Within r2SCAN meta-GGA, Sr<sub>2</sub>CoFeO<sub>6</sub> (I4/mmm, No. 139) is found to have a formation enthalpy of -2.12 eV per atom. Within r2SCAN meta-GGA, Fe<sub>3</sub>Rh<sub>4</sub>Sb<sub>5</sub> (P-43m, No. 215) is found to have a formation enthalpy of -0.21 eV per atom.